| crystal | system | theory | remark | result |
|---|---|---|---|---|
| a-TeO2 | reaction Te-O + NH3 → Te-NH2 + H-O of one molecule with one Te-O bond, at one 1.95 Å bond picked for a low transition state, with the attacked Te bonded to 4 O, and the leaving O to 2 Te at an angle of 134° to the bond | transition-state theory on r2SCAN+rVV10 | not checked against measurements; a learned potential made the glass; may be several orders of magnitude too high; leaves out any barrier to the bond's final parting; no tunnelling or back reaction | log10 of the rate constant in s⁻¹ (once the molecule is beside the bond, 25 °C) 5.7; log10 of the rate per bond in s⁻¹ (in equilibrium with the gas at 1 bar, 25 °C) -5.1 |
| Si28B24N54C8H10 model of amorphous SiBCN with 8 at.% hydrogen | reaction Si-C + CH3OH → Si-OCH3 + H-C of one molecule with one Si-C bond, at one 1.93 Å bond picked for a low transition state, with the attacked Si bonded to 3 N and 1 C, and the leaving C to 2 B and 2 Si at angles of 95°, 112° and 129° to the bond | transition-state theory on r2SCAN+rVV10 | not checked against measurements; the glass is a bond-switching model; this glass's gap and easiest reactions may be those of defects; no tunnelling or back reaction | log10 of the rate constant in s⁻¹ (once the molecule is beside the bond, 400 °C) 4.6; log10 of the rate per bond in s⁻¹ (in equilibrium with the gas at 1 bar, 400 °C) -3.5; log10 of the rate constant in s⁻¹ (once the molecule is beside the bond, 900 °C) 8.4; log10 of the rate per bond in s⁻¹ (in equilibrium with the gas at 1 bar, 900 °C) -0.5 |
| oxygen diffusion from below toward the Ru(10-11) surface | the most weakly bound atom of an adsorbed layer of 4.5 O atoms/nm² (3 per cell), with the others left on the surface, from its most stable site 2.15 to 4.3 Å deep to that up to 2.15 Å deep | r2SCAN+rVV10 + harmonic transition-state theory on rescaled rev-vdW-DF2 geometries and vibrations | not checked against measurements | log10 of the rate constant in s⁻¹ (200 °C) -3.4; log10 of the rate constant in s⁻¹ (300 °C) -0.5; log10 of the rate constant in s⁻¹ (400 °C) 1.5 |
| inward diffusion of Cl at the Si-terminated PtSi(011) surface | axes b < a < c, 1.3 Cl atoms/nm², from its most stable site on the surface to that 2.37 to 4.73 Å deep | rev-vdW-DF2 + harmonic transition-state theory | not checked against measurements; rough, as the saddle is mainly a motion of other atoms; the saddle leads to a state with a displaced host atom | log10 of the rate constant in s⁻¹ (200 °C) -60.3; log10 of the rate constant in s⁻¹ (300 °C) -47.7; log10 of the rate constant in s⁻¹ (400 °C) -38.8 |
| a-Hf2Si2O5N2 | reaction Hf-O + HCl → Hf-Cl + H-O of one molecule with one Hf-O bond, at one 2.02 Å bond picked for a low transition state, with the attacked Hf bonded to 3 O and 2 N, and the leaving O to 1 Si and 1 Hf at an angle of 104° to the bond | transition-state theory on r2SCAN+rVV10 | not checked against measurements; a learned potential made the glass; the search is unsure in glasses with a metal; the attacked bond doesn't fully break; no tunnelling or back reaction | log10 of the rate constant in s⁻¹ (once the molecule is beside the bond, 400 °C) 12.7; log10 of the rate per bond in s⁻¹ (in equilibrium with the gas at 1 bar, 400 °C) 4.0; log10 of the rate constant in s⁻¹ (once the molecule is beside the bond, 900 °C) 12.9; log10 of the rate per bond in s⁻¹ (in equilibrium with the gas at 1 bar, 900 °C) 5.0 |
| amorphous LaAlO3 | reaction Al-O + NH3 → Al-NH2 + H-O of one molecule with one Al-O bond, at one 1.76 Å bond picked as typical, with the attacked Al bonded to 4 O, and the leaving O to 2 Al and 1 La at angles of 120° and 134° to the bond | transition-state theory on r2SCAN+rVV10 | not checked against measurements; a learned potential made the glass; other bonds change too; may be several orders of magnitude too high; the search is unsure in glasses with a metal; the attacked bond doesn't fully break; no tunnelling or back reaction | log10 of the rate constant in s⁻¹ (once the molecule is beside the bond, 25 °C) 12.1; log10 of the rate per bond in s⁻¹ (in equilibrium with the gas at 1 bar, 25 °C) -27.7 |
| hydrogen diffusion from below toward the Mo(100) surface | the most weakly bound atom of an adsorbed layer of 10.1 H atoms/nm² (8 per cell), with the others left on the surface, from its most stable site 2.15 to 4.3 Å deep to that up to 2.15 Å deep, no tunneling | RPBE + harmonic transition-state theory on rescaled rev-vdW-DF2 geometries and vibrations | not checked against measurements | log10 of the rate constant in s⁻¹ (200 °C) 11.2; log10 of the rate constant in s⁻¹ (300 °C) 11.5; log10 of the rate constant in s⁻¹ (400 °C) 11.8 |
| fluorine diffusion from below toward the Rh(110) surface | 1.6 F atoms/nm², from its most stable site up to 2.15 Å deep to that on the surface | BEEF-vdW + harmonic transition-state theory on rescaled rev-vdW-DF2 geometries and vibrations | not checked against measurements; a host atom moved far off its site; the saddle leads to a state with a displaced host atom | log10 of the rate constant in s⁻¹ (200 °C) 9.6; log10 of the rate constant in s⁻¹ (300 °C) 10.2; log10 of the rate constant in s⁻¹ (400 °C) 10.6 |